Simulation summary

* tetragonal La6InBi (space group P4/mmm): DFT-r2SCAN formation energy -0.49 eV per atom
* RbMg4As2P (space group P4/mmm): r2SCAN+rVV10 formation energy -0.80 eV per atom